First-principles data

DFT (PBEsol) gives the band of the C-O stretch of CO bonded to Ru (one mode per cell) at the reacting site after the step Ni(CO)4 → Ni(CO)3* + CO* on bare ruthenium (0001) substrate (in-plane cell area of 1.0 nm²) (remark: the product may have lower forms) a mean bond length ⟨r⟩ of the stretching bonds of 1.159 Å.
RPBE + transition-state theory with a kT/h prefactor gives a Ge dangling bond (backed by three Ge) near the interface of GeO2 on Ge(001) (1.5 Å into the Ge from interface 2, total charge 0, reaction: Ge-H + HF → Ge-F + H2) (remark: one path at one site in one model; the reactants have a lower arrangement; not checked against measurements) a common logarithm of the forward rate coefficient in s⁻¹, with zero-point correction, at 125 °C of -4.6 and a common logarithm of the forward rate coefficient in s⁻¹, with zero-point correction, at 400 °C of 2.8.